DFT results

| formula | space group | theory | bare plasma frequency ω<sub>pl</sub> [eV] | Fermi velocity v<sub>F</sub> (rms) [×10⁵ m/s] | figure of merit ρ<sub>0λ</sub> [×10⁻¹⁶ Ω m²] | lowest free-carrier plasma energy [eV] | largest principal plasma frequency [eV] | ρ × λ (best axis) [×10⁻¹⁶ Ω m²] |
|---|---|---|---|---|---|---|---|---|
| TaPd2Cu | I4/mmm | r2SCAN | 2.89 | 3.25 | 23.1 | 2.32 | 3.13 | 21.8 |
| NiAcSi<sub>3</sub> | I4mm, tetragonal | r2SCAN | 4.71 | 8.59 | 19.8 | 2.38 | 5.51 | 14.9 |
| Pd<sub>2</sub>CuTe<sub>6</sub> | P-31m, trigonal | r2SCAN+rVV10 | 5.22 | 7.01 | 13.5 | 5.20 | 5.25 | 13.4 |
| ordered YGe<sub>0.25</sub>Si<sub>0.75</sub> | Pmm2, orthorhombic | r2SCAN | 3.76 | 5.09 | 18.4 | 1.82 | 5.57 | 8.21 |
| Ga<sub>6</sub>Mg<sub>6</sub>Ca | Immm, orthorhombic | r2SCAN | 6.36 | 10.1 | 13.4 | 4.47 | 7.26 | 11.4 |
| Sr2LaPt4Ga3 | P-4m2 | r2SCAN | 3.35 | 3.91 | 19.3 | 2.13 | 3.82 | 15.5 |
| AlCo<sub>2</sub>ScY | Imm2, orthorhombic | r2SCAN | 2.20 | 2.03 | 22.8 | 1.73 | 2.59 | 18.0 |
| Ba2Mg6ZnIn | R-3m | r2SCAN | 2.55 | 3.99 | 32.2 | 1.82 | 2.84 | 26.3 |